Simulation summary

Ag2Te (F-43m), at 1 GPa
functional: PBE
remark: doubtful: the average over energy may be far from the value at the Fermi level itself, and can even change the other way
D(E) averaged from about 0.2 eV below to about 0.2 eV above E_F: 0.113 states/eV per atom

molybdenum diselenide (MoSe2), sheet
functional: SCAN
lowest optical phonon frequency at Γ (imaginary shown as negative): 169.7 cm^-1

AlGaO3 (R3c), under biaxial strain of +3.6% in the (0001) plane, other dimensions fixed
functional: LDA
total (electronic + ionic) dielectric constant: 14.6

KGaSe2 (I-42d), (001) in-plane biaxial strain of +2.4%
functional: PBEsol
calculated electronic band gap: 1.52 eV

ordered Cs0.25K0.75 (Fm-3m)
functional: PBE
remark: doubtful
a: 10.89 angstrom
mean nearest-neighbour (NN) spacing: 4.717 angstrom

Bi2RuVO6 (P4/mmm), P = 12 GPa
functional: PBEsol
D(E) averaged from about 0.2 eV below to about 0.2 eV above E_F: 0.606 states/eV per atom
degree of spin polarisation around E_F: 50.03 %
maximum spin magnetic moment on a single atom: 0.925 Bohr magnetons

TiMoS4 (P-6m2)
functional: LDA
remark: doubtful: it includes the strain energy of another functional's geometry
ΔH_f: -1.20 eV per atom

rock-salt LaO (Fm-3m)
functional: rSCAN
D(E) averaged from about 0.2 eV below to about 0.2 eV above E_F: 0.496 states/eV per atom

lithium potassium molybdate (KLiMoO4) (Cm)
functional: LDA
calculated electronic band gap: 3.98 eV

KLaTi2O6 (Amm2)
functional: SevenNet-l3i5+D3(BJ) (machine-learned potential)
volume: 12.0 A^3/atom

ordered AlAs0.5Sb0.5 (R3m)
functional: PET-OMAD-S (machine-learned potential)
volume: 25.9 A^3/atom

nitinol (TiNi) (P-6m2)
functional: AM05
D(E) averaged from about 0.2 eV below to about 0.2 eV above E_F: 1.353 states/eV per atom
average v_F: 2.193 10⁵ m/s

Ni3Pd3Sb2 (I-4m2)
functional: revTPSS
remark: doubtful: it includes the strain energy of another functional's geometry
ΔH_f: -0.29 eV per atom

hexagonal-diamond germanium, under biaxial strain of +3.6% in the (10-10) plane, other dimensions fixed
functional: Tersoff (force field)
lowest optical phonon frequency at Γ (imaginary shown as negative): 109.4 cm^-1

Ga2PAs (P3m1), +3% shear strain between [11-20] and [1-100]
functional: PET-OMat-S+D3(BJ) (machine-learned potential)
strain energy: 2.502 meV/atom
shear stress component: 1.264 GPa

ZrSn2S6, sheet
functional: vdW-DF-cx
calculated electronic band gap: 0.82 eV